{"compound": "Rh3W", "space_group": "Pmmn", "system": "(001) face, 9.5 Å thin film", "method": "GGA-PBEsol", "E_vac − EF [eV]": 5.1}
{"compound": "cubic SrSnO3", "space_group": "Pm-3m", "method": "HSE06 hybrid DFT", "vL (polycrystal) [km s⁻¹]": 6.884, "S-wave velocity of the polycrystalline material [km s⁻¹]": 3.975, "Debye temperature from elastic constants [K]": 553.4}
{"compound": "PtPdLa2Mg4", "space_group": "Amm2", "method": "SevenNet-l3i5 (machine-learned potential)", "S-wave velocity of the polycrystalline material [km s⁻¹]": 1.498, "Debye temperature from elastic constants [K]": 175.2}
{"compound": "CdAg2GeS4", "space_group": "Pmn2_1", "system": "vanadium substituting for Ag, 1-in-8 replacement", "method": "DFT-LDA", "theoretical largest Eg near the Fermi energy [eV]": 0.438, "theoretical E_LUMO − E_HOMO [eV]": 0.000, "expt.": "undoped CdAg2GeS4 (orthorhombic): band gap = 2.32 eV"}
{"compound": "BiCoRbCl6", "space_group": "P312", "method": "HISS", "remark": "doubtful", "harmonic mean of the directional hole effective masses [m_e]": 8.960}
{"compound": "Y2Pd5Si2", "space_group": "P4/mmm", "system": "neutral Y vacancy (12-fold site), 36-atom cell", "method": "HSE06 hybrid DFT", "DOS near EF (about ±0.4 eV) [states/eV per atom]": 0.360}
{"compound": "ordered Ta0.75Nb0.25Pt3", "space_group": "Fmm2", "method": "r2SCAN meta-GGA", "ΔEf [eV per atom]": -0.8}
{"compound": "MnTeMoO6", "system": "Cl(O) (3-fold site) in a sheet, 1-in-24 replacement", "method": "GGA-PBEsol", "remark": "not the ground state", "cell spin magnetic moment [μB]": 21, "maximum site-projected spin moment [μB]": 4.218}